Computed values

r2SCAN+rVV10//rev-vdW-DF2 run on step in which adsorbed CHCHCHCCH and adsorbed O react to give adsorbed CHCCHCHC and adsorbed OH on Ru(10-11) (remark: not checked against measurements) finished: ΔE_rxn (species adsorbed separately) = 0.14 eV
r2SCAN+rVV10//rev-vdW-DF2 run on Mo(CH2CHCH2)* → Mo(CH2CCH2)* + H* on Mo(111) (remark: this method puts whole depositions too far uphill) finished: ΔE_rxn (species adsorbed separately) = -0.12 eV